We ran transition-state theory on rev-vdW-DF2//r2SCAN+rVV10 (no better than guessing on published processes) on the initial uptake of WCl5 with no inhibitor on pristine W(110) compared to a-SiO2 with a surface OH density of 4.1 per nm² (partial pressure of the precursor: 10 Pa) (remark: this method missed its lab check on sticking probabilities; first steps on ideal surfaces, not a film's selectivity; one patch of a glass that a learned potential made; the slab has a lower form; this approach missed its lab check on selectivity; uptake on W(110) may be too high) and found that its log10 of the ratio of the uptake rate on W(110) to that on SiO2 at 250 °C is 1.3, its log10 of the ratio of the uptake rate on W(110) to that on SiO2 at 400 °C is 2.0 and its log10 of the ratio of the uptake rate on W(110) to that on SiO2 at 550 °C is 2.3.